With r²SCAN, we obtain for Ba2Ta2TeO10 in Pbca, #61 a splitting of the top two valence bands of 0.00 eV.
Calculations on Cs2LaInBr6 in P21/c with r²SCAN+rVV10 yield a splitting of the top two valence bands of 0.00 eV.
Calculations on ferroelectric RDP with r²SCAN yield a splitting of the top two valence bands of 0.00 eV.
Calculations on Ag2SnTeSe2 in Cmc21 with r²SCAN+rVV10 yield a splitting of the top two valence bands of 0.00 eV.
With r²SCAN+rVV10, we obtain for Tl2BaSe2 in R-3m, #166 a splitting of the top two valence bands of 1.10 eV.
Calculations on CsLaZnTe3 in Cmcm, #63 with r²SCAN+rVV10 yield a splitting of the top two valence bands of 0.00 eV.
With r²SCAN, we obtain for CaCu4S3 in Cmcm, #63 a splitting of the top two valence bands of 0.17 eV.
Calculations on CaAg2GeS4 in I222, #23 with r²SCAN yield a splitting of the top two valence bands of 1.86 eV.